Simulation summary

compound & space group & system & functional & remark & isotropic ¹³C hyperfine coupling a [MHz] & axial ¹³C hyperfine coupling b (A∥ = a + 2b) [MHz] \\
\hline
4H-SiC & P63mc & As on Si's site next to interstitial N, 4H polytype, charge +1, spin 1/2, on the quasi-cubic site of Si, about C1 symmetry, nucleus: C with 4 Si at 1.86 to 1.89 Å, 2.81 Å from the atom with the most spin & r²SCAN on HSE06 geometries & in a test radical the isotropic part was over 25% off the all-electron value & 18.6 & 3.23 \\